Calculated properties

Calculations on Be on Si's site next to Sc on Si's site in 4H-SiC (space group P63mc) (4H polytype, charge 0, spin 1/2, on the quasi-cubic site of Si and the quasi-cubic site of Si, about C1 symmetry, nucleus: Si with 4 C at 1.85 to 1.90 Å, 4.01 Å from the atom with the most spin, mean of 2 alike) with PBEsol on HSE06 geometries (remark: the isotropic part lacks core polarization) yield an isotropic ²⁹Si hyperfine coupling a of -13.0 MHz and an axial ²⁹Si hyperfine coupling b (A∥ = a + 2b) of -1.54 MHz. Calculations on a near-interface N vacancy with incorporated F in the Si3N4/Si(001) stack (depth in a-Si3N4 = 0.3 Å, relative to interface 1) with HSE06 (remark: one site in one model; the defect moves or rebonds away from this site; includes a wider rearrangement of the stack; its depth differs with its charge; not checked against measurements) yield a binding energy (positive if bound) relative to a free F atom (Fermi level at mid-gap of Si) of 6.56 eV and a binding energy (positive if bound) relative to a free F atom (Fermi level at the CBM of Si) of 5.99 eV. Calculations on Ni(Zr) in monoclinic ZrO2 (charge -2, spin 1, about C1 symmetry, nucleus: O with 3 Zr at 2.10 to 2.22 Å and 1 Ni at 2.27 Å, 2.27 Å from the atom with the most spin) with HSE06 yield a net p spin on the atom (in its PAW sphere) of 0.021 electrons. With r2SCAN, we obtain for the Sn(Hf)–Y(Hf) complex in monoclinic HfO2 (space group P21/c, #14) (charge -1, atom: O with 1 Sn at 1.99 Å, 1 Hf at 2.08 Å and 1 Y at 2.19 Å, 2.0 Å from the defect) a Bader charge of O (ground state) of -1.31 e and a change in the Bader charge of O (from the perfect crystal) of -0.02 e. Calculations on SiH4 on Ir(211) with 14.6 preadsorbed F atoms per nm² (in-plane cell area 1.09 nm²) with RPBE//rev-vdW-DF2 (remark: the same calculation in rev-vdW-DF2 missed its lab check on clean surfaces; the layer rearranges into a lower form than its reference; it may split as it lands) yield an adsorption energy (negative if bound) of 0.22 eV. With PBEsol on r2SCAN geometries, we obtain for Sb migration by the vacancy mechanism in TaN (space group P-6m2) (on Ta's site, paired with a vacancy of Ta) (remark: not checked against measurements) a solute-vacancy binding energy (positive if they attract) of 0.51 eV. With RPBE//rev-vdW-DF2, we obtain for the reaction NH3* → NH2* + H* on Rh(111) precovered with 11.9 F per nm² (1.01 nm² cell) an activation barrier from the adsorbed reactant of 2.98 eV and an energy of the transition state less that on the clean surface, both relative to the gas of 0.48 eV. With ωB97M-V/C-PCM//B3LYP-D4, we obtain for aqueous Ge-O scission with HF as the etching species (Ge(OH)3-OGe(OH)3 cluster for GeO2) (6 additional explicit water molecules, 1 M etchant, associative mechanism) (remark: this method missed its lab check; the change with temperature is unreliable) a log10 of the Eyring rate per bond in s⁻¹ (80 °C, 1 mol/L of etchant) of 7.6. With r2SCAN-D4//ωB97X-D3(BJ), we obtain for the product complex of the gas-phase ligand exchange Ni(acac)2 + SiH2I2 → Ni(acac)I + SiH2IOC(CH3)(CHC(CH3)(O)) (triplet; acac: acetylacetonate) (remark: not checked against measurements; a ground state's spin is unsure) an enthalpy at 298 K relative to the separated reactants of -90.8 kJ/mol. Calculations on the reaction Na-O + HF → Na-F + H-O of one molecule with one Na-O bond in amorphous Na2Si2O5 (at one 2.2 Å bond picked for a low transition state and for a low product, with the attacked Na bonded to 3 O, and the leaving O to 1 Si and 2 Na at angles of 87° and 145° to the bond) with r2SCAN+rVV10 (remark: this method missed its lab check on reaction energies; a learned potential made the glass; other bonds change too; the search is unsure in glasses with a metal; the molecule falls apart with no barrier) yield a free energy of reaction (each gas at 1 bar, 25 °C) of -1.59 eV, a free energy of reaction (each gas at 1 bar, 400 °C) of -1.09 eV and a free energy of reaction (each gas at 1 bar, 900 °C) of -0.45 eV. With r2SCAN+rVV10, we obtain for the etch step F(g) → F (on the site's own Si), with none of the surface's bonds parted (the first reaction of F• near the Si-Si back bond of (*Si)3SiBr) on Si(111), with one Br on each top Si atom (1.15 nm² cell) (remark: this method missed its lab check on barriers; a barrierless path may exist; another bond may react more easily; its electronic state is in doubt; semilocal DFT tends to lower or remove radicals' barriers; the etchant has already bound at the start; the saddle may be that of another motion) an activation barrier (from the start of the path) of 0.26 eV and a transition-state energy (relative to the separated reactants) of -2.27 eV. Calculations on B(i) in Ni2Si (space group Pnma, #62) (lowest-energy site, B referenced to B2H6 with H2 as by-product) with RPBE on rescaled r2SCAN geometries (remark: not checked against measurements) yield a solution energy (without zero-point energy) of 2.11 eV and a solution energy (with zero-point energy from r2SCAN) of 1.80 eV. With HSE06+D3(BJ), we obtain for the H-decorated V_O near the interface between amorphous HfO2 and monolayer MoS2 (depth in a-HfO2 = 1.1 Å, relative to interface 1) (remark: one site in one model; the defect moves or rebonds away from this site; a lower structure may be missing; the passivant doesn't stay bonded at the defect; includes a wider rearrangement of the stack; not checked against measurements) a passivation reaction energy (negative if exothermic) exchanging atoms with H2 molecules (Fermi level at mid-gap of monolayer MoS2) of -1.32 eV. Calculations on Mn(Hf) in HfZrO4 (space group Pc, #7) (polar orthorhombic phase, Hf and Zr in alternate (001) planes, charge -2, spin 5/2, about C1 symmetry, nucleus: Zr with 7 O at 2.06 to 2.26 Å, 3.43 Å from the atom with the most spin) with DD-PBE0 on HSE06 geometries yield a net spin on the atom (in its Voronoi cell) of 0.002 electrons. With LC-ωPBE-D3(BJ)/SMD//B3LYP-D4, we obtain for the aqueous cleavage of the In-As bond of In(OH)2(H2O)-AsH2 (a cluster model of InAs) by acid hydrolysis with H3O⁺ (6 further explicit waters, etchant at 1 mol/L, hydrolysis) (remark: this method missed its lab check; the change with temperature is unreliable; the metal has fewer neighbors than in many solids, so may react far more easily than its film; the metal may hold too few waters; ωB97M-V's barriers on metals are below measured ones) a log10 of the Eyring rate per bond in s⁻¹ (80 °C, 1 mol/L of etchant) of 1.8 and a log10 of the Eyring rate per bond in s⁻¹ (160 °C, 1 mol/L of etchant) of 3.8. Calculations on the aqueous cleavage of the B-O bond of B(OH)2-OSi(OH)3 (a cluster model of borosilicate glass) by H3PO4 (4 further explicit waters, etchant at 1 mol/L, an alternative to the lowest path found, associative path) with PBE0-D3(BJ)/SMD//B3LYP-D4 (remark: this method missed its lab check) yield a Gibbs energy barrier at 25 °C (largest rise from the reactants or any minimum reached first) of 57.2 kJ/mol.